Calculated properties

Within r2SCAN meta-GGA, migration of the hydrogen interstitial in trigonal tungsten hemicarbide (W2C) [P-31m] (at the highest saddle for diffusion in three dimensions, H next to 4 W and 3 C) is found to have a Bader charge on H of -0.44 e and a V_Bader(H) of 3.2 Å3.
H_i in a-In-Ga-Zn-O (In:Ga:Zn = 2:1:1) (charge 0, with H bonded to In at 1.86 Å, and 2.43 Å from the nearest O) was studied in r2SCAN meta-GGA (remark: a learned potential made the glass), where its Bader charge of H equals -0.21 e.
Within DFT (PBEsol), decohesion at a (0001) layer of interstitial hydrogen atoms in hexagonal cobalt metal (Co) [P6_3/mmc] (6.37 H per nm² or 1 per 3 primitive cells of the plane, neutral cell, cut between atomic planes 1.98 Å apart, with H in the crystal before cleaving) is found to have a Bader charge on H of -0.26 e, a nearest H–Co separation of 1.769 Å, a H magnetic moment of 0.02 Bohr magnetons and a sheet-normal dilatation of 0.05 Å.
Within r²SCAN (VASP), H_i at the (111) ESF in cubic gallium monoarsenide (GaAs) [F-43m] (charge +1) is found to have a q_Bader(H) at the lowest-energy site in or beside the fault of -0.3 e, a minimum H–As separation for the most stable site at or adjacent to the fault of 1.540 Å, a Q_Bader(H), far from the fault of -0.3 e and a d_min(H–As) far from the fault of 1.536 Å.
Migration of the hydrogen interstitial in tetragonal titanium monoaluminide (TiAl) [P4/mmm] (at the highest saddle for diffusion within the (001) plane, H next to 1 Al and 2 Ti) was studied in r2SCAN meta-GGA (remark: run without spin, though r2SCAN would give the crystal moments), where its Bader charge on H equals -0.94 e and its V_Bader(H) equals 6.2 Å3.
Within r2SCAN meta-GGA, migration of the hydrogen interstitial in hexagonal dipalladium silicide (Pd2Si) [P-62m] (at the highest saddle for diffusion within the (001) plane, H next to 3 Pd and 2 Si) is found to have a Bader charge on H of -0.16 e and a V_Bader(H) of 3.4 Å3.
Within r2SCAN meta-GGA, an O vacancy holding one H in amorphous InGaZnO4 (cooled at 270 K/ps) (charge 0, with H bonded to Zn at 1.63 Å, Zn at 2.13 Å, In at 2.16 Å, and 2.63 Å from the nearest O) (remark: a learned potential made the glass) is found to have a Bader charge of H of -0.44 e.
Within r2SCAN meta-GGA, an additional H atom in a-TiSi (in one cell, at the most stable site, with nearby atoms Ti 1.84, Ti 1.90, Ti 1.94, Ti 1.96 Å away) (remark: a learned potential made the glass) is found to have a Bader charge on H of -0.66 e, an approximate partial atomic volume of hydrogen of 1.6 Å3 and a maximum host-atom displacement (Si atom) of 0.07 Å.
Within r2SCAN meta-GGA, V_O containing one H in amorphous In_3Ga_2Zn_1O_x (charge 0, with H bonded to Zn at 1.74 Å, Zn at 1.80 Å, and 2.55 Å from the nearest O) (remark: a learned potential made the glass) is found to have a Bader charge of H of -0.44 e.
Interstitial hydrogen (H_{i}) in hexagonal zirconium (Zr) [P6_3/mmc] (another low site, H next to 6 Zr, 2.27 Å from the nearest ideal Zr site) was studied in r2SCAN meta-GGA, where its Bader charge on H equals -0.73 e and its V_Bader(H) equals 6.4 Å3.
Decohesion at a (111) layer of interstitial hydrogen atoms in cubic elemental silicon (Si) [Fd-3m] (15.61 H per nm² or 2 per primitive cell of the plane, neutral cell, cut between atomic planes 2.36 Å apart, with H on the relaxed surface after cleaving) was studied in r2SCAN meta-GGA, where its Bader charge on H equals -0.63 e, its nearest H–Si separation equals 1.493 Å and its z(H) − z(topmost host atom) equals 1.49 Å.
H at a vacancy trap on the Ti sublattice of tetragonal TiAlN2 (titanium aluminum nitride) [I4_1/amd] (H next to 1 N, one Al atom moved from its own site to a site of Ti) was studied in r2SCAN meta-GGA, where its Bader charge on H equals 0.48 e and its V_Bader(H) equals 2.2 Å3.
Within r²SCAN (VASP), H interstitial at the (111) ISF in cubic indium monophosphide (InP) [F-43m] (charge +1) is found to have a hydrogen Bader net charge at the most energetically favourable site within the fault of -0.5 e, a minimum H–P separation for the most stable site within the fault of 1.420 Å, a Q_Bader(H), far from the fault of -0.5 e and a d_min(H–P) far from the fault of 1.419 Å.
an extra H atom in amorphous MoN (in one cell, at the most stable site, with nearby atoms Mo 1.84, Mo 1.94, Mo 2.24 Å away) was studied in r2SCAN meta-GGA (remark: a learned potential made the glass), where its Bader charge on H equals -0.40 e, its approximate partial atomic volume of hydrogen equals 1.0 Å3 and its maximum host-atom displacement (Mo atom) equals 0.18 Å.
H trapped at a vacancy of Zr in ZrB2 [P6/mmm] (H next to 1 B) was studied in r2SCAN meta-GGA, where its Bader charge on H equals -0.47 e and its V_Bader(H) equals 4.8 Å3.
Within r2SCAN meta-GGA, the V_O+H complex in a-InZnO with In:Zn = 1:5 (charge 0, with H bonded to Zn at 1.75 Å, Zn at 1.80 Å, and 2.70 Å from the nearest O) (remark: a learned potential made the glass) is found to have a Bader charge of H of -0.48 e.